BaCaSb(001) slab (P4/nmm), 17.6 Å film by r2SCAN+SOC → electron work function 2.20 eV
O8Rb(100) slab (C2/m), 14.0 Å film by r²SCAN → electron work function 4.95 eV
Rh3Cu (I4/mmm), (100) surface, 5.6 Å film by r²SCAN → electron work function 4.90 eV
AlCu2Y3(110) slab (P4/mmm), 4.9 Å film by HSE06 → electron work function 3.16 eV
Ni2Ga2Al (P-3m1), (11-20) surface, 8.0 Å film by HSE06 → electron work function 4.78 eV
Te2Ti3 (I4/mmm), 2D sheet, 2 layers by r2SCAN+D3(BJ) → electron work function 4.17 eV
N4OSr8(001) slab (F-43m), 10.8 Å film by HSE06 → electron work function 2.60 eV
CoFeSn4(100) slab (I422), 9.5 Å film by PBEsol → electron work function 4.34 eV
HfS2Se2Zr, substitutional Bi impurity at the Zr site (Bi_{Zr}) in a sheet, 25% Bi by LDA → electron work function 6.45 eV
CuRh5(110) slab (C2/m), 13.6 Å film by BEEF-vdW → electron work function 4.87 eV
CoSiZr(010) slab (Pnma), 3.8 Å film by SG4 → electron work function 4.02 eV
MoSiTi(001) slab (Pnma), 16.1 Å film by HISS → electron work function 4.40 eV
Au3MgZr2, (101)-oriented film, about 12 Å thick ({301} on the underlying tetragonal axes), with Cu for the outermost Au by optPBE-vdW → electron work function 4.09 eV
As2SSc6(110) slab (C2/m), 7.0 Å film by r²SCAN → electron work function 3.45 eV
NbGa (I41/amd), (101) surface, 10.7 Å film by r²SCAN → electron work function 3.96 eV
HfZrAg2 (P4mm), (110) surface, 4.8 Å film by r2SCAN+SOC → electron work function 4.04 eV